{"formula": "Si2As3PO14", "sg": "P1, #1", "xc": "GGA-PBEsol", "effective mass of electrons [m0]": 0.49}
{"formula": "Cr2ICl2Br3", "case": "sheet", "xc": "r²SCAN", "remark": "doubtful", "effective mass of electrons [m0]": 5.23}
{"formula": "Au2WS4", "sg": "P-42m, #111", "xc": "PBE+D3(BJ)", "remark": "doubtful", "effective mass of electrons [m0]": 0.55}
{"formula": "MoSTe", "sg": "Cm, #8", "case": "freestanding sheet, number of layers: 2", "xc": "rVV10", "remark": "doubtful", "effective mass of electrons [m0]": 0.89}
{"formula": "W2Mo2SeS3Te4", "case": "freestanding sheet", "xc": "GGA-PBE", "effective mass of electrons [m0]": 0.78}
{"formula": "MoSSe", "sg": "P63mc", "xc": "LDA", "effective mass of electrons [m0]": 0.54}
{"formula": "CsPbBr2Cl", "sg": "P4/mmm, #123", "xc": "LDA", "effective mass of electrons [m0]": 0.22}
{"formula": "antifluorite rubidium monoxide", "xc": "GGA-PBEsol", "effective mass of electrons [m0]": 0.34}